First-principles data

Calculations on Au on Ga's site in zinc-blende GaAs (F-43m) (charge +1, spin 3/2, about C3v symmetry) with DD-PBE0 on HSE06 geometries (remark: the ground state is unsure) yield a total arsenic spin population of 2.17 electrons, a total gold spin population of 0.41 electrons and a total gallium spin population of 0.42 electrons.